hexagonal La2O3 (P-3m1), aluminum substituting for lanthanum (AlLa), charge -1, spin 1/2, about Cs symmetry, nucleus: La with 7 O at 2.34 to 2.88 Å, 3.74 Å from the atom with the most spin
functional: HSE
remark: hardly checked against measurements for such a metal; the cell is far too small for this state; the orbital term is left out, and may be large; the isotropic part lacks core polarization
¹³⁹La isotropic hyperfine coupling constant: 31.4 MHz
axial component T of the ¹³⁹La A-tensor (A∥ = a_iso + 2T): 5.28 MHz